Computed values

According to PBEsol, the (100) face of HfCu2Si2 (I4/mmm, no. 139) (film 5.5 angstroms in thickness) has a work function Φ of 4.7 eV.